Compound & Symmetry & System & Theory & Vacuum work function [eV] \\
\hline
F$_6$PdRb(11-20) & R-3m & thickness t = 7.7 Å & HSE03 & 9.94 \\
Mg$_2$Sn$_5$(1 0 0) & P4/mbm & thickness t = 10.4 Å & LDA & 4.18 \\
AuInSc(11-20) & P-6m2 & thickness t = 11.6 Å & LDA & 4.19 \\
Co$_2$Ga$_2$Sr & - & (100) slab, around 10 Å in thickness & BEEF-vdW & 3.58 \\